Computed values

Crystal	Symmetry	Functional	Total magnetic moment per atom [μ_B/atom]
SrSeO3	P21/c	r²SCAN+rVV10	0.00
AgCN	R3m	r²SCAN+rVV10	0.00
Ni6IrPd	Fm-3m	r2SCAN	0.78
BiCdSbO6	P312	HSE06	0.00
RbGd2CuO4	P-3m1	r²SCAN+U+rVV10	0.00
pyrite-type OsTe2	-	r²SCANh	0.00
PdTe2	P-3m1	r²SCAN+rVV10	0.00
ScTiW2	P4/nmm	r2SCAN	0.00
Cd2Cr3IrS8	Pmma	r2SCAN	0.00
ordered Ba0.25Sr0.75Mg2N2	P2/m	r²SCAN+rVV10	0.00
Ti3Ir2AlO	Fd-3m	PBEsol	0.00
ordered LaW0.5Mo0.5N3	Pc	r2SCAN	0.00
LiAl7O2N6	P2/m	PBEsol	0.00
ScHf6Zr3N12	P2/m	LDA	0.00
melonite (NiTe2)	-	r²SCAN+rVV10	0.00
Y6PtCu23Zn6	P3m1	PBEsol	0.00